Simulation summary

1. Sr$_2$Ti$_3$O$_8$ (C2/m): TPSS calculated lowest direct band-gap energy E$_{dir}$ 3.080 eV
2. Sr$_2$BiSbO$_6$ (R$\bar{3}$), 12 GPa: DFT-HSE06 calculated lowest direct band-gap energy E$_{dir}$ 4.314 eV, hole eff. mass (directional harmonic avg.) 0.928 m_e
3. Hg2Cd3Se5 (R3m), on the lattice of Hg2Zn3Se5: DFT-HSE06 calculated lowest direct band-gap energy E$_{dir}$ 0.831 eV
4. C$_{23}$H$_{12}$F$_3$NO$_6$Te$_4$ (P$\bar{1}$): MS-B86bl calculated lowest direct band-gap energy E$_{dir}$ 1.038 eV
5. C$_2$H$_6$N$_{10}$O$_2$ (P$\bar{1}$), 4.5 GPa: GW (G0W0 from HSE06) calculated lowest direct band-gap energy E$_{dir}$ 5.891 eV
6. C$_3$H$_3$BrN$_2$O$_3$ (P2$_1$/m), 6 GPa: CAM-B3LYP calculated lowest direct band-gap energy E$_{dir}$ 6.781 eV
7. PbSnSeTe (P2/m): vdW-DF2 calculated lowest direct band-gap energy E$_{dir}$ 0.309 eV
8. xenon difluoride (I4/mmm), uniaxial [001] strain of -0.75%: DD-PBE0 calculated lowest direct band-gap energy E$_{dir}$ 7.288 eV
9. ZnBe2BaB2O6F2 (P-3), under an applied pressure of 2 GPa: DFT-HSE06 calculated lowest direct band-gap energy E$_{dir}$ 7.587 eV
10. C$_5$H$_8$Se$_3$ (C2/c): HSE06+D3 calculated lowest direct band-gap energy E$_{dir}$ 2.728 eV, hole eff. mass (directional harmonic avg.) 2.332 m_e
11. cadmium metaborate (I4/m): GLLB-SC calculated lowest direct band-gap energy E$_{dir}$ 5.833 eV
12. SrTiPb$_2$O$_6$ (F$\bar{4}$3m): revPBE0 calculated lowest direct band-gap energy E$_{dir}$ 4.203 eV
13. C$_4$H$_9$NO$_4$Se (Pc), 4.5 GPa: rVV10 calculated lowest direct band-gap energy E$_{dir}$ 3.290 eV
14. PtI2Br (C2/c): DFT-HSE06 calculated lowest direct band-gap energy E$_{dir}$ 1.058 eV
15. HgCdSeTe (P3m1): PBEsol0 calculated lowest direct band-gap energy E$_{dir}$ 0.868 eV
16. AuAgCl6 (P312), at 1 GPa: ωB97X (remark: doubtful) calculated lowest direct band-gap energy E$_{dir}$ 5.559 eV
17. Pb$_2$FeH$_6$ (Fm$\bar{3}$m): SCAN calculated lowest direct band-gap energy E$_{dir}$ 1.485 eV
18. PbBi2Te2Se2 (P2/m), -1.5% uniaxial strain along [100]: DFT-HSE06 calculated lowest direct band-gap energy E$_{dir}$ 0.814 eV
19. CsHgN$_3$O$_6$ (R3), biaxial ε$_∥$ = -1.5%, (0001) plane: HSEsol calculated lowest direct band-gap energy E$_{dir}$ 3.574 eV
20. CS$_{14}$ (R$\bar{3}$m), 3 GPa: r2SCAN+D4 calculated lowest direct band-gap energy E$_{dir}$ 2.552 eV
21. BaPb$_4$S$_5$ (Immm): DFT-HSE06 calculated lowest direct band-gap energy E$_{dir}$ 1.643 eV
22. MgIn$_2$SiN$_4$ (I$\bar{4}$2m), (001) biaxial strain, ε$_∥$ = +2.4%, ε$_⊥$ = 0: DFT-HSE06 calculated lowest direct band-gap energy E$_{dir}$ 2.447 eV, hole eff. mass (directional harmonic avg.) 0.869 m_e, strain-induced change in total energy 15.59 meV/atom, mean in-plane stress σ$_∥$ (positive = tensile) 7.822 GPa
23. Rb$_2$TeO$_2$F$_4$ (I4/m): evGW@r2SCAN calculated lowest direct band-gap energy E$_{dir}$ 8.534 eV, optical transition energy (median) 18.81 eV
24. lanthanum yttrium oxide (Imma), biaxial ε$_∥$ = +2%, (100) plane: DD-r2SCANH calculated lowest direct band-gap energy E$_{dir}$ 5.769 eV